| Crystal | Symmetry | Method | Computed band gap [eV] |
|---|---|---|---|
| Ni$_2$AlZr$_2$N$_5$ | C2/m | DFT (r2SCAN) | 1.36 |
| antifluorite potassium oxide | - | DD-RSH-CAM | 5.06 |